At the r2SCAN meta-GGA level, monoclinic Ge4STe3 [Pm] shows a lattice parameter a of 7.063 angstrom, a b of 4.083 angstrom and a c-axis lattice parameter of 7.738 angstrom.
At the PBE+D3(BJ) level, selenium-site phosphorus (site 2 of 3) in trigonal Hf2ZrSe6 [P-3m1] (16.7% P) shows a lattice parameter a of 3.689 angstrom, a c-axis lattice parameter of 17.78 angstrom, a doped-site bond distance d_avg, averaged over the 3 nearest neighbours of 2.603 angstrom and a per-atom volume change ΔV/V_0 of -4.075 %.
According to r2SCAN meta-GGA, barium-site strontium in trigonal Ba3P [P-31m] (1 in 18) has a lattice parameter a of 8.155 angstrom, a c-axis lattice parameter of 8.076 angstrom, a doped-site bond distance d_avg, averaged over the 2 nearest neighbours of 3.037 angstrom and a per-atom volume change ΔV/V_0 of -1.276 %.
At the DFT (PBEsol) level, a 2D sheet of LaYTe6 shows a lattice parameter a of 4.320 angstrom and a vertical height h between the lowest and highest atoms of 9.224 angstrom.
At the DFT (PBE) level, monoclinic FeCo2Se4 [C2/m] shows a lattice parameter a of 12.24 angstrom, a b of 3.542 angstrom, a c-axis lattice parameter of 6.209 angstrom, a ρ of 6.981 g/cm³, a mean distance to the closest neighbouring atom of 2.388 angstrom and an interaxial angle β in the conventional cell of 120.1 °.
According to DFT (PBEsol), trigonal MgCdTe2 [P3m1] has a lattice parameter a of 4.575 angstrom and a c-axis lattice parameter of 7.464 angstrom.
According to DFT (PBE), tin-site bismuth (site 4 of 5) in rhombohedral SiSn [R3m] (20% Bi) has a lattice parameter a of 4.256 angstrom, a c-axis lattice parameter of 55.02 angstrom, a doped-site bond distance d_avg, averaged over the 4 nearest neighbours of 2.920 angstrom and a per-atom volume change ΔV/V_0 of 3.157 %.
Experimentally, LuGaO3 (phase not stated) has a density of 8.8 g/cm³. According to r2SCAN meta-GGA, LuGaO3 [R3c] has a lattice parameter a of 5.333 angstrom, a c-axis lattice parameter of 13.59 angstrom, a ρ of 8.714 g/cm³, a mean distance to the closest neighbouring atom of 1.987 angstrom and a minimum nearest-neighbour distance of 1.939 angstrom.